orthorhombic ordered In0.6Ga0.4P [Imm2, no. 44], (1 0 0) face, 8.0 Å slab by LDA → ionization potential (IP) 5.4 eV
tetragonal ordered Sn0.5Ge0.25Si0.25 [I-42d, no. 122], (1 1 0) face, H-capped slab of thickness 4.3 Å by PBEsol → ionization potential (IP) 4.9 eV
monoclinic Sn2PbK2Se4 [C2/m, no. 12], (0 1 0) face, 8.3 Å slab by HISS+SOC → ionization potential (IP) 4.5 eV
monoclinic CuYSrS3 [P2_1/m, no. 11], (0 1 0) face, 5.8 Å slab by PBEsol → ionization potential (IP) 4.4 eV
monoclinic Al3PAs2 [C2, no. 5], (1 0 0) face, 17.8 Å slab by r2SCAN+rVV10 → ionization potential (IP) 5.7 eV
monoclinic AlIn4P2As3 [Cm, no. 8], (0 1 0) face, 4.2 Å slab by HSE06 → ionization potential (IP) 5.8 eV
In2SeS [Pmn21], (110) surface, 7.6 Å film by revTPSS → ionization potential (IP) 5.6 eV
Ag2HgSiSeTe3 [Cm], (010) surface, 13.1 Å film by HISS → ionization potential (IP) 6.1 eV
rhombohedral PdPt3Se8 [R-3m, no. 166], free-standing 2D crystal, 2-layer slab by rVV10 → ionization potential (IP) 5.4 eV
Cs2HgF4 [I4/mmm], (001) surface, 7.1 Å film by r2SCAN-L → ionization potential (IP) 4.8 eV
trigonal HgGeS [P3m1, no. 156], (11-20) face, 5.3 Å slab by LDA → ionization potential (IP) 5.6 eV
orthorhombic Ga3In2AsSb4 [Imm2, no. 44], (0 1 0) face, 8.8 Å slab by r2SCAN → ionization potential (IP) 4.7 eV
orthorhombic LuYS3 [Cmcm, no. 63], (1 1 0) face, 10.7 Å slab by HSE06 → ionization potential (IP) 5.9 eV
orthorhombic La2OS2 [Cmc2_1, no. 36], (0 1 0) face, 22.9 Å slab by HSE06 → ionization potential (IP) 5.3 eV
trigonal HgCd2SSe2 [P3m1, no. 156], (11-20) face, 6.4 Å slab by HISS → ionization potential (IP) 6.4 eV
monoclinic ordered SnS1.6Se0.4 [C2/m, no. 12], free-standing 2D crystal, 1-layer-thick film by HSE12+SOC → ionization potential (IP) 6.9 eV